CCSD(T)//ωB97X-D3(BJ) gives the gas-phase dissociative ionization e⁻ + ZrCpF → ZrF + Cp⁺ + 2 e⁻ (remark: not checked against measurements; a ground state's spin is unsure) a thermochemical threshold energy at 0 K of 12.99 eV.
RPBE gives AlN in P63mc (wurtzite structure, in shear on (10-10) along [-12-10], other stresses relaxed) (remark: not checked against measurements) an engineering shear strain at the peak stress of 23.1 %.
RPBE//rev-vdW-DF2 predicts that CH$_{2}$C(CH)CH$_{2}$ on Al-terminated RuAl(100) (remark: the same calculation in rev-vdW-DF2 missed its lab check) has a formation energy (against CH4(g) and H2(g)) of 4.64 eV.
rev-vdW-DF2 gives the reaction Hf(N(CH3)2)2(NH)* → Hf(N(CH3)2)2N* + H* on Hf/N-terminated HfN(100) (remark: this method missed its lab check; the program warned about an electronic state) an activation barrier from the adsorbed reactant of 1.32 eV.
PBEsol on rescaled r2SCAN geometries predicts that an extra F atom in amorphous TiSi (in one cell, at the most stable site, with nearby atoms Ti 1.98, Ti 2.12, Ti 2.20, Ti 2.26 Å away, without zero-point energy) (remark: not checked against measurements; a most stable site has a host atom moved to another place, and a lower one may have been missed; a learned potential made the glass) has a solution energy at the most stable site (per atom, from F2 gas) of -2.80 eV.
rev-vdW-DF2//r2SCAN+rVV10 predicts that the reaction O-H* + MoO2Cl2 → O-MoO2Cl* + HCl at a full inhibitor layer of hexamethyldisilazane (bound by SiMe3(NHSiMe3) + H* → SiC3H9* + SiC3H11N; 2.7 per nm²) on a-Al$_{2}$O$_{3}$ (7.2 OH/nm²) (1.11 nm² surface unit cell) (remark: not checked against measurements; from a constrained structure, not a true saddle; one patch of a glass that a learned potential made; the products lie above the transition state; the slab has a lower form) has a transition-state energy (relative to the separated reactants) of 0.12 eV.
rev-vdW-DF2//r2SCAN+rVV10 gives bis(ethylcyclopentadienyl)ruthenium adsorbed on a full inhibitor layer of chlorotrimethylsilane (bound by SiMe3Cl → SiC3H8Cl* + ½ H2; 1.9 per nm²), less one molecule per cell, on bare Ru(0001) (1.57 nm² cell) (remark: not checked against measurements; includes a rearrangement of the surface; the inhibitors move aside, over an unknown barrier; the reference layer relaxed to a lower form) a molecular adsorption energy (negative if bound) of -1.40 eV.
scalar-relativistic MP2 gives an isolated system of one neutral oxygen atom and one neutral titanium atom (lowest state found, impact parameter b = 0, vs. E$_{cm}$) (remark: not checked against measurements) a distance of closest approach (at 1 eV) of 1.192 Å, a distance of closest approach (at 3 eV) of 1.158 Å, a distance of closest approach (at 10 eV) of 1.068 Å, a distance of closest approach (at 30 eV) of 0.922 Å, a distance of closest approach (at 100 eV) of 0.731 Å and a distance of closest approach (at 300 eV) of 0.556 Å.
rev-vdW-DF2 predicts that H$_{2}$(a) → 2 H(a) on IrSi(011) (Si termination, b < a < c) (remark: not checked against measurements) has a reaction energy (each species adsorbed separately) of -0.66 eV.
rev-vdW-DF2 gives the reaction Ti(CH3NCH2)(N(CH3)2)3* → Ti(N(CH3)2)3* + CH3NCH2* on Al-terminated γ-TiAl(110) (remark: this method missed its lab check; a lower path, on which other bonds change too, may exist) an activation barrier from the adsorbed reactant of 0.64 eV.
B3LYP-D4/C-PCM predicts that the second intermediate in the aqueous cleavage of the Si-Si bond of SiH2-Si on an edge of a ten-atom cage cut from silicon and capped with H, as on a (100) face (a cluster model of silicon) by OH⁻ (3 further explicit waters, etchant at 1 mol/L, associative path; at this point: with the bond broken and a new group on the center) has a Si-Si distance (bond to the leaving group) of 4.213 Å, a Si-O distance (new bond) of 1.669 Å and an angle between the new bond and the bond to the leaving group of 43 degrees.
PBEsol gives interstitial C diffusion in β-Si$_{3}$N$_{4}$ in P6$_{3}$/m (path: the lowest for long-range travel along one line, charge -2) (remark: not checked against measurements) a lowest principal value of the saddle's elastic dipole less the ground state's orientation average (positive if it expands the crystal) of -16.0 eV, a middle principal value of the saddle's elastic dipole less the ground state's orientation average (positive if it expands the crystal) of -2.0 eV and a highest principal value of the saddle's elastic dipole less the ground state's orientation average (positive if it expands the crystal) of 10.6 eV.